First-principles data

Al-doped Si (2×10¹³ cm⁻³) under +0.4% strain
functional: effective-mass theory with HSE06 parameters and dopant level
dopant ionisation energy: 42.6 meV

trigonal AlScTeO$_6$ (space group P312)
functional: r2SCAN meta-GGA
formation energy: -2.51 eV atom⁻¹

cubic AlPtLi$_2$(110) slab (space group F$\bar{4}$3m)
functional: r2SCAN+rVV10
surface energy: 1.27 J/m²

tetragonal Hf$_2$MgLiSi$_2$(110) slab (space group P$\bar{4}$m2)
functional: DFT (PBE)
surface energy: 1.35 J/m²